Calculated properties

crystal	symmetry	system	theory	remark	result
LaIrCoP2 (lanthanum iridium cobalt phosphide)	I-4m2	neutral carbon at an interstitial site, 25 atoms/cell	GGA-PBEsol	-	electronic density of states near the Fermi level (within about 0.4 eV) 0.618 states/eV per atom
Pt2CuAl2	P4/mbm	Au substituting for Pt, 1 in 12	SOGGA	doubtful: it includes the strain energy of another functional's geometry	ΔE_sub 1.32 eV
Y2BiTe (yttrium bismuth telluride)	R-3m	(11-20) face, 8.7 Å thick film	r2SCAN meta-GGA	-	surface energy γ 0.88 J/m2
Ga3P2As	Pmn21	-	r2SCAN meta-GGA	-	a 3.905 Å; b 11.73 Å; length of lattice vector c 5.514 Å